Calculated properties

the Ag4AlAu5(110) surface (P4/mmm, #123) (slab thickness = 8.3 Å) was studied in HSE06 (remark: doubtful: it includes the strain energy of another functional's geometry), where its surface energy γ equals 0.88 J m⁻².